Calculated properties

compound & system & method & remark & length of the shortest adsorbate-to-surface H-Ru bond [Å] & largest change in C-O bond length on adsorption [Å] & largest change in C-H bond length on adsorption [Å] & largest change in Al-O bond length on adsorption [Å] \\
\hline
AlMe2(OiPr) adsorbed on Ru(0001), with a full layer of H in fcc hollows & associative (non-dissociative) adsorption at 0.99 nm⁻² & r2SCAN+rVV10 & at best metastable, as a reacted form is lower in r2SCAN+rVV10 & 2.39 & -0.022 & 0.016 & 0.010 \\